DFT results

DFT-r2SCAN predicts that C1 N1 Nb1 Ta1 (space group Pmm2) has a DOS near EF (about ±0.2 eV) of 0.521 states/eV per atom, a mean carrier speed at the Fermi energy of 3.840 10⁵ m/s, an intraband plasma frequency ωp (isotropic average) of 4.592 eV and a ⟨ρλ⟩ (orientational average) of 10.19 10⁻¹⁶ Ω m².
MS0 predicts that Mg1 O1 Sr3 (space group Pm-3m) has a DOS near EF (about ±0.2 eV) of 0.612 states/eV per atom.
DFT-PBEsol predicts that Ti3NbCu2 (space group P4/mmm) has a DOS near EF (about ±0.2 eV) of 1.481 states/eV per atom, an elastic constant C11 of 148.4 GPa, an elastic constant C12 of 151.9 GPa, an elastic constant C13 of 130.0 GPa, an elastic constant C33 of 133.3 GPa and an elastic constant C44 of 61.51 GPa.
DFT-r2SCAN gives Au4 Sc1 (space group I4/m) (+2.4% uniaxial strain along [110], other dimensions held) a DOS near EF (about ±0.2 eV) of 0.284 states/eV per atom, an E_strain of 5.711 meV per atom and a tension-positive uniaxial stress of 4.168 GPa.
TM gives Si4GeSn3 (space group R3m) (+1% biaxial strain in the (0001) plane) a DOS near EF (about ±0.2 eV) of 0.168 states/eV per atom.
TM predicts that B1 P2 Ru3 Ti3 (space group P-62m) has a DOS near EF (about ±0.2 eV) of 0.659 states/eV per atom.
DFT (LDA) gives Co2 Y1 Zn3 (space group Cmmm) a DOS near EF (about ±0.2 eV) of 0.801 states/eV per atom, a spin polarization near EF of -30.40 % and a max. atomic spin moment ms of 0.925 μB.
DFT-r2SCAN predicts that Ni1 Sc1 Zn4 (space group P-6m2) has a DOS near EF (about ±0.2 eV) of 0.480 states/eV per atom, an intraband plasma frequency ωp (isotropic average) of 4.244 eV, a free-carrier plasma energy in the ab plane of 3.763 eV, an unscreened plasma frequency along c of 5.072 eV, a ⟨ρλ⟩ (orientational average) of 13.92 10⁻¹⁶ Ω m² and a basal-plane resistivity scaling figure of merit (ρ0λ) of 16.22 10⁻¹⁶ Ω m².
N12 gives In2 Rh3 Sc2 (space group R-3m) a DOS near EF (about ±0.2 eV) of 0.508 states/eV per atom.
DFT (LDA) gives Sn1 Ti2 (space group P6_3/mmc) a DOS near EF (about ±0.2 eV) of 0.590 states/eV per atom.
r2SCAN+SOC gives Al2 Ru3 W1 (space group P4/mmm) (+2% biaxial strain in the (100) plane) a DOS near EF (about ±0.2 eV) of 0.485 states/eV per atom and an average of the two in-plane principal stresses (tension taken as positive) of 7.547 GPa.
LAK gives Re2S2SeTe (space group P3m1) a DOS near EF (about ±0.2 eV) of 0.695 states/eV per atom.
DFT-PBEsol gives AlB2-type zirconium diboride (+3% shear strain between [0001] and [1-100]) a DOS near EF (about ±0.2 eV) of 0.108 states/eV per atom, an intraband plasma frequency ωp (isotropic average) of 4.464 eV, a ⟨ρλ⟩ (orientational average) of 22.70 10⁻¹⁶ Ω m², an E_strain of 7.475 meV per atom and a τ of 7.949 GPa.
DFT-r2SCAN gives Au1 B2 Ti2 (space group Cmmm) a DOS near EF (about ±0.2 eV) of 0.367 states/eV per atom.
AM05 gives Cr1 N1 Nb1 (space group P4/nmm) a DOS near EF (about ±0.2 eV) of 0.388 states/eV per atom.
DFT-PBEsol gives Al3 Pt1 Ta1 Ti1 (space group Amm2) a DOS near EF (about ±0.2 eV) of 0.463 states/eV per atom, a shear modulus (VRH average) of 74.26 GPa, an E_Hill of 193.1 GPa, an intraband plasma frequency ωp (isotropic average) of 3.990 eV, a ⟨ρλ⟩ (orientational average) of 15.29 10⁻¹⁶ Ω m² and a Voigt-Reuss-Hill Poisson ratio ν_VRH of 0.300.
r2SCAN+rVV10 predicts that tantalum(IV) sulfide (TaS2) (space group R-3m) has a DOS near EF (about ±0.2 eV) of 0.511 states/eV per atom and a mean carrier speed at the Fermi energy of 5.224 10⁵ m/s.
DFT-PBEsol predicts that Cl5 O1 Rb2 W1 (space group I4mm) (+1.5% uniaxial strain along [001]) has a DOS near EF (about ±0.2 eV) of 0.406 states/eV per atom, an E_strain of 0.244 meV per atom and a tension-positive uniaxial stress of 0.226 GPa.
DFT (LDA) gives C3 Ge1 Si4 (space group Pmm2) a DOS near EF (about ±0.2 eV) of 0.105 states/eV per atom.
DFT (LDA) gives C1 N3 Ti1 V3 (space group Pm-3m) a DOS near EF (about ±0.2 eV) of 0.652 states/eV per atom.
DFT-PBEsol gives Cr3 N1 (space group P6_322) (-1.5% biaxial strain in the (0001) plane) a DOS near EF (about ±0.2 eV) of 0.914 states/eV per atom, an E_strain of 6.992 meV per atom and an average of the two in-plane principal stresses (tension taken as positive) of -7.971 GPa.
HSEsol gives Al1 Cu2 Ge1 La2 (space group P-6m2) a DOS near EF (about ±0.2 eV) of 0.403 states/eV per atom.
rVV10 predicts that Al1 B4 N4 P1 (space group R3m) has a DOS near EF (about ±0.2 eV) of 0.019 states/eV per atom.
DFT-r2SCAN gives In1 O2 Sb1 (space group R-3m) a DOS near EF (about ±0.2 eV) of 0.141 states/eV per atom.
WC+SOC predicts that Ge1 Si1 Sn1 (space group P-3m1) (+4.5% biaxial strain in the (0001) plane, other dimensions held) has a DOS near EF (about ±0.2 eV) of 0.067 states/eV per atom.
r2SCAN-L gives D022 VNi3 (+1.6% uniaxial strain along [001], other dimensions held) a DOS near EF (about ±0.2 eV) of 0.701 states/eV per atom, a mean carrier speed at the Fermi energy of 2.651 10⁵ m/s, an E_strain of 3.117 meV per atom and a tension-positive uniaxial stress of 5.028 GPa.
PBEsol+SOC predicts that Mn1 Sn1 Zn1 (space group P4/nmm) (on the lattice of MgMnSn) has a DOS near EF (about ±0.2 eV) of 0.751 states/eV per atom, a max. atomic spin moment ms of 3.529 μB and a largest single-atom μ_orb (magnitude) of 0.019 μB.
DFT-PBEsol gives Ba2SrRuO6 (space group I4/m) (-1.5% biaxial strain in the (001) plane) (remark: not the ground state) a DOS near EF (about ±0.2 eV) of 0.507 states/eV per atom, a spin polarization near EF of 89.70 %, a max. atomic spin moment ms of 1.040 μB, an E_strain of 3.967 meV per atom and an average of the two in-plane principal stresses (tension taken as positive) of -2.981 GPa.
SCAN predicts that Al2 Cd1 Co3 (space group P4/mmm) has a DOS near EF (about ±0.2 eV) of 0.366 states/eV per atom.
LDA (VWN) gives Ba1 Pt1 Te1 (space group P-6m2) a DOS near EF (about ±0.2 eV) of 0.197 states/eV per atom.
DFT (LDA) predicts that Ga4 Hf1 V2 (space group I4/mmm) has a DOS near EF (about ±0.2 eV) of 0.341 states/eV per atom.
HSE12 predicts that Ga2 In6 Mn1 (space group P-62m) has a DOS near EF (about ±0.2 eV) of 0.383 states/eV per atom and a max. atomic spin moment ms of 4.595 μB.